When Li₅SbO (#216) (in the Li₅BiO lattice) is calculated with MACE-MPA-0 (machine-learned potential) (remark: without LO-TO splitting), the top zone-centre optical mode is 757 cm^-1.
When TiPdSi₂ (#26) ((100) biaxial strain, ε = +0.5%) is calculated with DFT (PBEsol), the mean atomic volume is 14.6 Å^3/atom.
We ran PBE+D3(BJ) on Al₄TeSe₂S (#156) (in the Ga₄TeSe₂S lattice) and found that its elastic stiffness coefficient c13 is 14.47 GPa, its elastic stiffness coefficient c33 is 47.32 GPa, its elastic stiffness coefficient c44 is 12.70 GPa and its Voigt-Reuss-Hill Poisson ratio ν_VRH is 0.249.
When Ti₂HfTa₂Si₅ (#160) is calculated with PET-OMAD-S (machine-learned potential), the incompressibility is 132 GPa.